[SevenNet-0 (machine-learned potential)] BaCuSn in C2/m (remark: doubtful: it relaxed to a cell whose proportions differ from the given one's by over 8%): shear modulus (VRH average) = 13.73 GPa, Young's modulus E in the Hill approximation = 35.92 GPa, νH = 0.308, longitudinal sound speed in the polycrystalline material = 2.827 km/s, polycrystalline shear wave velocity = 1.488 km/s, Debye temperature from elastic constants = 162.1 K
[WC] orthorhombic TaW3Mo8 in No. 71: DOS within ~0.4 eV of EF = 0.546 states/eV per atom
[PBEsol] orthorhombic Cd6STe5 in No. 21, Sb at the Te position (site 1 of 3), substituted fraction x = 1/20 (remark: doubtful): substitution energy E_sub = 1.6 eV
[PBE0] titanium(IV) oxide-II, Na at the Ti position, substituted fraction x = 1/8: theoretical gap between the highest occupied and lowest unoccupied levels = 2.644 eV, total spin moment per cell = 3 μB, highest spin moment of any atom = 0.707 μB
[rVV10] rhombohedral Ga2SnI6 in No. 146: volume per atom = 40 Å3/atom
[r2SCAN] hexagonal Hf6MnP2 in No. 189: net spin moment = 0.2 Bohr magnetons per atom
[r2SCAN] tetragonal Ti5S4 in No. 87, Cl at the S position, substituted fraction x = 1/12: substitution energy E_sub = 1.2 eV
[vdW-DF3-opt2] trigonal CdZnTe2 in No. 156, neutral Zn self-interstitial, vs. pure elements, 36 atoms/cell (remark: doubtful: it includes the strain energy of another functional's geometry): defect formation enthalpy ΔHf = 1.4 eV